Et2O adsorbed on α-cristobalite SiO2(101) with 4.9 single silanols per nm², associative (non-dissociative) adsorption at 0.61 nm⁻²; r2SCAN+rVV10; deformation energy of the surface: 0.13 eV; deformation energy of the adsorbate: 0.02 eV; interaction energy of the deformed adsorbate and surface: -0.94 eV; nonlocal dispersion term of the adsorption energy: -0.28 eV
Hf(NEtMe)4 adsorbed on fluorinated monoclinic HfO2(-111), with 18.3 F per nm², associative (non-dissociative) adsorption at 0.76 nm⁻²; r2SCAN+rVV10 (remark: the surface is metastable, as it has a lower form; a bond of the surface opens); deformation energy of the surface: 2.47 eV; deformation energy of the adsorbate: 1.30 eV; interaction energy of the deformed adsorbate and surface: -5.35 eV; nonlocal dispersion term of the adsorption energy: -0.54 eV